Simulation summary

1. Pm-3m CsAu (110) grown on P4_2/mnm TiO2 (110): r²SCAN+rVV10 with HSE06 band edges ΔEv (CsAu relative to TiO2) 2.83 eV, ΔEc (CsAu relative to TiO2) 0.527 eV
2. Fm-3m Pt (100) deposited on P4/nbm BaAl2Te4 (100): r²SCAN+rVV10 shortest distance across the interface 2.40 Å, potential step due to the interface dipole 1.13 eV
3. GaAs0.5625Sb0.4375–Al0.0625Ga0.9375As heterointerface, coherently strained to (001)-oriented GaAs: HSE06 + spin-orbit coupling ΔEc (Al0.0625Ga0.9375As relative to GaAs0.5625Sb0.4375) -0.117 eV, ΔEv (GaAs0.5625Sb0.4375 relative to Al0.0625Ga0.9375As) 0.624 eV, calculated Eg(GaAs0.5625Sb0.4375) 0.866 eV, calculated Eg(Al0.0625Ga0.9375As) 1.37 eV
4. P6/mmm MgB2 (0001) deposited on P6_3mc CdS (10-10): r²SCAN+rVV10 with HSE06 band edges (remark: this method failed a lab check: a barrier's change between two metals on one substrate) Schottky barrier height for electrons -0.202 eV, Schottky barrier height for holes 2.39 eV
5. Pm-3m TmIn3 (100) deposited on Fd-3m C (111), fit 3: r²SCAN+rVV10 shortest distance across the interface 2.25 Å
6. I4_1md TaAs (101) deposited on P31c Ge3N4 (10-10): r²SCAN+rVV10 (remark: this method failed a lab check: work of separation) work of separation 2.16 J m-2
7. P4/nmm ThOTe(001) on R-3m CdCN2(01-12): r²SCAN+rVV10 with HSE06 band edges ΔEv (ThOTe relative to CdCN2) 0.309 eV, ΔEc (ThOTe relative to CdCN2) -2.75 eV
8. Ga on Ge(111): r²SCAN with HSE06 band edges Schottky barrier height for electrons 0.702 eV, Schottky barrier height for holes -0.0490 eV
9. I4_1/amd BaCu2O2 (001) grown on P2_1/c Ca3WO6 (001): r²SCAN+rVV10 with HSE06 band edges ΔEv (BaCu2O2 relative to Ca3WO6) 1.61 eV, ΔEc (BaCu2O2 relative to Ca3WO6) -0.430 eV
10. ScCu2 in I4/mmm: DFT-r2SCAN volume per atom 14.8 Å^3/atom
11. P63/mmc MoSe2(0001) on R-3m RbLaO2(0001): r²SCAN+rVV10 work of separation 0.272 J m-2, shortest distance across the interface 3.42 Å, potential step due to the interface dipole 2.52 eV
12. bilayer with MoSi2N4 on top of Mo0.75W0.25Te2: r²SCAN+rVV10 interlayer binding energy 18.4 meV Å⁻², van der Waals gap 3.61 Å, interface dipole barrier -0.149 eV